Simulation summary

| Crystal | Symmetry | Functional | Remark | Result |
|---|---|---|---|---|
| NaO3Br | R3m | PBEsol | doubtful: the cell is unstable against strain in DFT | C11 35.83 GPa; C12 26.18 GPa; C13 7.12 GPa; C33 33.37 GPa; C44 -2.50 GPa |
| TiGe3 | I4/mmm | PBEsol | doubtful: the cell is unstable against strain in DFT | C11 117.1 GPa; C12 139.3 GPa; C13 62.02 GPa; C33 128.8 GPa; C44 -21.04 GPa |
| MgAgAs | F-43m | PET-OMAD-S (machine-learned potential) | - | C11 66.64 GPa; C12 72.03 GPa; C44 24.92 GPa; maximum phonon frequency at Γ (simulation cell) 218.1 cm^-1 |
| CaCrS4 | I4_1/amd | PET-OMAD-S (machine-learned potential) | - | C11 60.77 GPa; C12 11.43 GPa; C13 22.95 GPa; C33 88.78 GPa; C44 6.53 GPa |
| PbZnSe2 | P-4m2 | PBEsol | doubtful: the cell is unstable against strain in DFT | C11 58.49 GPa; C12 27.65 GPa; C13 43.38 GPa; C33 75.08 GPa; C44 -27.55 GPa |
| CoAl3 | P4/mmm | PET-OMat-S (machine-learned potential) | - | C11 221.4 GPa; C12 83.70 GPa; C13 27.14 GPa; C33 156.7 GPa; C44 -19.69 GPa |
| Li2CAs2 | I4/mmm | PBEsol | doubtful: the cell is unstable against strain in DFT | C11 33.60 GPa; C12 10.81 GPa; C13 15.63 GPa; C33 17.36 GPa; C44 -12.38 GPa |
| TiMoC | P3m1 | PBEsol | doubtful: the cell is unstable against strain in DFT | C11 423.5 GPa; C12 160.4 GPa; C13 123.1 GPa; C33 415.5 GPa; C44 5.96 GPa |
| NaNCSe | R3m | PBEsol | doubtful: the cell is unstable against strain in DFT | C11 12.53 GPa; C12 14.87 GPa; C13 13.37 GPa; C33 52.19 GPa; C44 -12.35 GPa |
| Ga2YN3 | P3m1 | PBEsol | doubtful: the cell is unstable against strain in DFT | C11 231.0 GPa; C12 98.96 GPa; C13 83.93 GPa; C33 316.9 GPa; C44 -27.30 GPa |
| YSi2 | I4/mmm | PBEsol | doubtful: the cell is unstable against strain in DFT | C11 106.2 GPa; C12 48.55 GPa; C13 14.61 GPa; C33 270.4 GPa; C44 -50.41 GPa |
| TiNbC | P3m1 | PBEsol | doubtful: the cell is unstable against strain in DFT | C11 399.6 GPa; C12 99.08 GPa; C13 85.25 GPa; C33 341.6 GPa; C44 -37.32 GPa |